DFT results

Ca2Pd2GaAl [Ibam]; DFT (r2SCAN); mean Bader basin volume (Ca): 15.5 Å³; mean Bader basin volume (Pd): 35.1 Å³; mean Bader basin volume (Ga): 17.2 Å³; mean Bader basin volume (Al): 9.8 Å³
CsHg2Br5 [P21/m]; r2SCAN+rVV10; mean Bader basin volume (Cs): 39.0 Å³; mean Bader basin volume (Hg): 24.3 Å³; mean Bader basin volume (Br): 36.4 Å³
MgZrAu2Ga2 [P-6m2]; DFT (r2SCAN); mean Bader basin volume (Mg): 6.3 Å³; mean Bader basin volume (Zr): 14.6 Å³; mean Bader basin volume (Au): 26.6 Å³; mean Bader basin volume (Ga): 17.4 Å³
bismuth arsenate [Pmn2_1]; DFT (r2SCAN); mean Bader basin volume (Bi): 18.2 Å³; mean Bader basin volume (As): 7.9 Å³; mean Bader basin volume (O): 15.4 Å³
K3PtH5 [P4/mbm]; DFT (r2SCAN); mean Bader basin volume (K): 21.8 Å³; mean Bader basin volume (Pt): 30.6 Å³; mean Bader basin volume (H): 11.8 Å³
Li2MgPb [Fm-3m]; DFT (r2SCAN); mean Bader basin volume (Li): 3.8 Å³; mean Bader basin volume (Mg): 13.1 Å³; mean Bader basin volume (Pb): 56.7 Å³
BaNb(PO4)2 [C2/m]; DFT (r2SCAN); mean Bader basin volume (Ba): 25.4 Å³; mean Bader basin volume (Nb): 10.5 Å³; mean Bader basin volume (P): 2.8 Å³; mean Bader basin volume (O): 16.3 Å³
GdMo5O8 [P2_1/c]; r2SCAN+U; mean Bader basin volume (Gd): 16.3 Å³; mean Bader basin volume (Mo): 13.1 Å³; mean Bader basin volume (O): 12.0 Å³